Computed values

formula	space group	system	functional	remark	result
Sc$_{2}$SbTe (11$\bar{2}$0)	#166	4.1 Å film	r2SCAN meta-GGA	-	N(E) within ~0.2 eV of E$_{F}$ 0.853 states/eV per atom
Sr2In2O5	C2/m	(100) surface, 4.8 Å film	HSE06+BSE	-	exciton binding energy (lowest direct state) 1.114 eV; energy of the lowest optically active exciton 1.709 eV
GaAl2BAs4	R3m	Si substituting for Ga, 1 in 4	r2SCAN meta-GGA	doubtful	ΔE$_{sub}$ 1.5 eV
BiRu$_{2}$Ba$_{3}$O$_{9}$	#164	N$_\text{O}$ center (next to 1 Ru), 1 in 18	HSE06 hybrid DFT	doubtful: the cells may differ in a second way, such as a distortion that only some of them made, so their differences needn't come from the stated change	ΔE$_{sub}$ 2.4 eV
Ca$_{7}$Ba$_{2}$ (0001)	#162	9.7 Å film	DFT-LDA	-	work function 2.9 eV
Rb2Mg3GeP4	C222	neutral H interstitial, 30-atom cell, from the pure elements	DFT (PBEsol)	-	energy of formation 0.6 eV
CdHgS2	R-3m	Au substituting for Hg, 1 in 7	DFT (PBEsol)	-	theoretical largest energy gap near the Fermi level 0.680 eV; theoretical E$_{gap}$ (HOMO-LUMO) 0.000 eV
LaO$_{2}$ (100)	#71	11.1 Å film	BLYP	doubtful: it includes the strain energy of another functional's geometry	surface energy γ 1.1 J/m²
MnPt5P	P4/mmm	neutral P interstitial, 28-atom cell	HISS	-	M$_{tot}$ per cell 18.94 μB; largest local spin magnetic moment μ$_{spin}$ 4.479 μB
Sc$_{5}$YP$_{6}$	#12	-	PET-MAD-S 1.6 (machine-learned potential)	-	atomic volume 20 A^3/atom
FeCuPt3Pd4	Fmm2	-	DFT (PBEsol)	-	atomic volume 14 A^3/atom
HgIn$_{4}$SeTe$_{2}$	#10	Ga$_\text{Hg}$ center, 1 in 4	optB86b-vdW	-	N(E) within ~0.4 eV of E$_{F}$ 0.374 states/eV per atom
Ba7Au2In2	C2/m	neutral Ba vacancy (site 1 of 3), 33-atom cell	r2SCAN meta-GGA	-	maximum change in position of a host atom 0.683 Å
Al$_{2}$Ag$_{2}$Ba (100)	#129	6.9 Å film	WC	-	work function 2.7 eV
AlIr$_{7}$	#225	Sn$_\text{Al}$ center, 1 in 4	PBEsol+SOC	-	ΔE$_{sub}$ 1.9 eV
Nb3Ir	Pm-3n	Pt substituting for Ir, 25% Pt	rMGGAC	-	N(E) within ~0.4 eV of E$_{F}$ 0.786 states/eV per atom